DFT results

| formula | space group | system | expt. | functional | remark | formation energy [eV per atom] |
|---|---|---|---|---|---|---|
| monoclinic Cu2SiS3 | Cc | - | - | DFT-PBEsol | - | -0.5 |
| BiSeI | P63mc | - | BiSeI (Pnma): formation enthalpy = -27.2 kcal/mol, or -0.393 eV/atom (vapour pressure measurement) | DFT (LDA) | - | -0.7 |
| TaAsP | Cm | - | - | DFT (r2SCAN) | - | -0.6 |
| tetragonal Zr4IrCu intermetallic | P4/mmm, tetragonal | - | - | DFT (r2SCAN) | - | -0.4 |
| full-Heusler BiAuSr2 | - | - | - | hybrid DFT (HSE06) | - | -0.9 |
| Nb2WAl | P4/mmm | - | - | RPA@r2SCAN | - | -0.1 |
| Ta2NiRh | Pmm2 | 1 + 1 superlattice | - | r2SCAN+rVV10 | - | -0.3 |
| Nb3Te | Pm-3n | - | - | hybrid DFT (HSE06) | - | -0.3 |
| rhombohedral cadmium indium bismuth selenide (CdInBiSe) | R3m, rhombohedral | - | - | DFT (r2SCAN) | - | -0.4 |
| orthorhombic Cd2ScLaCs2S6 | Amm2, orthorhombic | m/n superlattice, m = 2, n = 2 | - | DFT (r2SCAN) | - | -1.6 |
| HP3-silicon(IV) sulfide | - | - | SiS2 (Ibam): formation enthalpy = -250.6 kJ/mol (298 K) | optB88-vdW | - | -0.8 |
| monoclinic PdCd2Cu2Au2 intermetallic | Pm, monoclinic | m/n superlattice, m = 2, n = 2 | - | PET-MAD-S 1.6 (machine-learned potential) | - | -0.1 |
| tetragonal Hf2Ir3 intermetallic | I4/mmm, tetragonal | - | - | PET-OMAD-S (machine-learned potential) | - | -0.6 |
| tetragonal ordered Hf0.5Zr0.5NiSi2 | P4mm, tetragonal | - | - | hybrid DFT (HSE06) | - | -0.7 |
| orthorhombic vanadium tungsten boride (VWB4) | Pmmm, orthorhombic | m/n superlattice, m = 1, n = 1 | - | PET-MAD-S 1.6 (machine-learned potential) | - | -0.4 |
| tetragonal ordered Ca3Sn0.5Ge0.5O | P4/mmm, tetragonal | m/n superlattice, m = 1, n = 1 | - | hybrid DFT (HSE06) | - | -1.6 |
| trigonal Ni2Sn3 intermetallic | P-3m1, trigonal | - | - | DFT (r2SCAN) | - | 0.0 |
| tetragonal rubidium manganese bromide (Rb2MnBr4) | I4/mmm, tetragonal | - | - | DFT-PBEsol | not the ground state | -1.4 |
| trigonal ordered SnS0.5Se1.25Te0.25 | P3m1, trigonal | - | - | DFT (LDA) | doubtful: it includes the strain energy of another functional's geometry | -0.4 |
| Ga3P2As | I-4m2 | - | - | DFT-PBEsol | - | -0.4 |
| monoclinic InSH | Pm, monoclinic | - | - | PET-OMAD-S+D3(BJ) (machine-learned potential) | doubtful: it relaxed to a cell whose proportions differ from the given one's by over 8% | -0.4 |
| davemaoite (monocalcium silicate) | Pm-3m, cubic | - | CaSiO3 (wollastonite-I): formation enthalpy = -1632 kJ/mol (298 K) | DFT-PBEsol | - | -3.0 |
| Ta4InGa | C2/m | - | - | PET-OMat-S (machine-learned potential) | - | 0.0 |
| tetragonal calcium lanthanum telluride (CaLaTe2) | P4/mmm, tetragonal | - | - | WC | doubtful: it includes the strain energy of another functional's geometry | -1.6 |